DFT results

Compound	Space group	Functional	Result	experimental value
N3O2PSrY2	No. 42	r2SCAN	density 5.46 g/cm³; energy above competing phases 26 meV/atom; cohesive energy 5.98 eV/atom	-
Cs2ZrO3	Cmce	r2SCAN+rVV10	density 4.65 g/cm³; cohesive energy 5.32 eV/atom	Cs2ZrO3 (orthorhombic, Cmcm): density = 5.2 g/cm³ (theoretical (X-ray) density)
Al3CV2	No. 194	r2SCAN+rVV10	density 4.05 g/cm³; energy above competing phases 87 meV/atom; cohesive energy 5.16 eV/atom; states at Fermi level 0.54 per eV per atom	-
Ni2Te	No. 129	r2SCAN	density 9.20 g/cm³; energy above competing phases 112 meV/atom; cohesive energy 3.88 eV/atom; states at Fermi level 0.77 per eV per atom	-
O18TeTl6W2	No. 143	r2SCAN+rVV10	density 9.39 g/cm³; cohesive energy 4.46 eV/atom	-
AlIn11MnSb24Sn6Zn5	No. 1	r2SCAN+rVV10	density 5.61 g/cm³; energy above competing phases 18 meV/atom; cohesive energy 2.89 eV/atom; states at Fermi level 0.00 per eV per atom	-
Ba8BiCa7GdMo7O48Sr8	No. 1	r2SCAN	density 5.56 g/cm³; energy above competing phases 17 meV/atom; cohesive energy 5.73 eV/atom	-
FeO6Si2V	No. 15	r2SCAN+U	density 4.02 g/cm³; energy above competing phases 36 meV/atom	-